Formula & Symmetry & Functional & Result \\
\hline
Ti$_{3}$V$_{3}$Pt$_{2}$ & Pmm2 & r²SCAN & Fermi-level DOS projected onto Ti 3d orbitals (per eV per Ti atom) 0.57; Fermi-level DOS projected onto V 3d orbitals (per eV per V atom) 0.61; Fermi-level DOS projected onto Pt 5d orbitals (per eV per Pt atom) 0.15 \\
Ti$_{3}$NbAu$_{2}$C$_{2}$ & P3m1 & r²SCAN & Fermi-level DOS projected onto Ti 3d orbitals (per eV per Ti atom) 1.19; Fermi-level DOS projected onto Nb 4d orbitals (per eV per Nb atom) 0.72; Fermi-level DOS projected onto Au 5d orbitals (per eV per Au atom) 0.13; Fermi-level DOS projected onto C 2p orbitals (per eV per C atom) 0.10 \\
NiAsS & P21/c & r²SCAN & Fermi-level DOS projected onto Ni 3d orbitals (per eV per Ni atom) 0.56; Fermi-level DOS projected onto As 4s orbitals (per eV per As atom) 0.073; Fermi-level DOS projected onto As 4p orbitals (per eV per As atom) 0.19; Fermi-level DOS projected onto S 3p orbitals (per eV per S atom) 0.23 \\
MoMn$_{8}$Ru$_{3}$ & P3m1 & r²SCAN & Fermi-level DOS projected onto Mo 4d orbitals (per eV per Mo atom) 1.20; Fermi-level DOS projected onto Mn 3d orbitals (per eV per Mn atom) 0.64; Fermi-level DOS projected onto Ru 4d orbitals (per eV per Ru atom) 0.85 \\
RbKPdAs & Ama2 & r2SCAN+rVV10 & Fermi-level DOS projected onto Pd 4d orbitals (per eV per Pd atom) 0.38; Fermi-level DOS projected onto As 4s orbitals (per eV per As atom) 0.001; Fermi-level DOS projected onto As 4p orbitals (per eV per As atom) 0.70 \\
Ca$_{2}$Ni$_{2}$RhGe$_{2}$ & Pmma & r²SCAN & Fermi-level DOS projected onto Ca 3d orbitals (per eV per Ca atom) 0.27; Fermi-level DOS projected onto Ni 3d orbitals (per eV per Ni atom) 0.46; Fermi-level DOS projected onto Rh 4d orbitals (per eV per Rh atom) 0.75; Fermi-level DOS projected onto Ge 4s orbitals (per eV per Ge atom) 0.016; Fermi-level DOS projected onto Ge 4p orbitals (per eV per Ge atom) 0.39 \\
La$_{2}$Fe$_{2}$Ge$_{2}$C & C2/m & r²SCAN & Fermi-level DOS projected onto La 5d orbitals (per eV per La atom) 0.15; Fermi-level DOS projected onto La 4f orbitals (per eV per La atom) 0.020; Fermi-level DOS projected onto Fe 3d orbitals (per eV per Fe atom) 0.19; Fermi-level DOS projected onto Ge 4s orbitals (per eV per Ge atom) 0.006; Fermi-level DOS projected onto Ge 4p orbitals (per eV per Ge atom) 0.057; Fermi-level DOS projected onto C 2p orbitals (per eV per C atom) 0.026 \\
SrPd2Bi2 & C2/m & r2SCAN+rVV10 & Fermi-level DOS projected onto Sr 4d orbitals (per eV per Sr atom) 0.32; Fermi-level DOS projected onto Pd 4d orbitals (per eV per Pd atom) 0.29; Fermi-level DOS projected onto Bi 6s orbitals (per eV per Bi atom) 0.037; Fermi-level DOS projected onto Bi 6p orbitals (per eV per Bi atom) 0.43 \\
Ni5Cu2Zn & I4/mmm & r²SCAN & Fermi-level DOS projected onto Ni 3d orbitals (per eV per Ni atom) 0.81; Fermi-level DOS projected onto Cu 3d orbitals (per eV per Cu atom) 0.23; Fermi-level DOS projected onto Zn 3d orbitals (per eV per Zn atom) 0.016 \\
La$_{4}$Co$_{2}$Ni & I$\bar{4}$2d & r²SCAN & Fermi-level DOS projected onto La 5d orbitals (per eV per La atom) 0.32; Fermi-level DOS projected onto La 4f orbitals (per eV per La atom) 0.041; Fermi-level DOS projected onto Co 3d orbitals (per eV per Co atom) 0.19; Fermi-level DOS projected onto Ni 3d orbitals (per eV per Ni atom) 0.12 \\
Nb$_{5}$C$_{2}$ & C2/c & r²SCAN & Fermi-level DOS projected onto Nb 4d orbitals (per eV per Nb atom) 0.66; Fermi-level DOS projected onto C 2p orbitals (per eV per C atom) 0.10 \\
Y2CoRuZn & Imm2 & r²SCAN & Fermi-level DOS projected onto Y 4d orbitals (per eV per Y atom) 0.65; Fermi-level DOS projected onto Co 3d orbitals (per eV per Co atom) 0.66; Fermi-level DOS projected onto Ru 4d orbitals (per eV per Ru atom) 0.55; Fermi-level DOS projected onto Zn 3d orbitals (per eV per Zn atom) 0.015 \\